Computed values

SnSi3C4 (P3m1), N substituting for C (site 3 of 4), 6.25% N | hybrid DFT (HSE06) (remark: doubtful) | net spin moment of the cell: 0.500 μB | largest spin moment on one atom: 0.010 μB
orthorhombic TaTi (No. 65) | EAM (force field) | volume: 17.9 Å³ per atom
monoclinic CGeSi6 (0 1 0) (No. 8), 3.7 Å film | PET-OMat-S (machine-learned potential) | surface energy: 0.99 J/m²
anti-NiAs-type NNb (10-10), 5.1 Å film | DFT (PBEsol) | work function: 3.61 eV [measured: NNb (phase not stated): work function = 3.92 eV]
monoclinic AsGa6P3Sb2 (No. 5) | DFT (PBEsol) | calculated band gap: 0.37 eV
AlInGa2P3As (Pm), neutral As vacancy, 32-atom cell, from the pure elements | DFT (r2SCAN) (remark: doubtful: it includes the strain energy of another functional's geometry) | formation energy: 2.98 eV
hexagonal N3NbTa2 (10-10) (No. 190), 9.0 Å film | DFT (r2SCAN) | density of states within about 0.2 eV of the Fermi level: 0.428 states/eV per atom
antifluorite K2O (No. 225), neutral vacant oxygen site (Va(O)), 48-atom cell | DFT (r2SCAN) | mean outward shift of the defect site's first shell of neighbours: 0.213 Å | largest shift of a host atom: 0.213 Å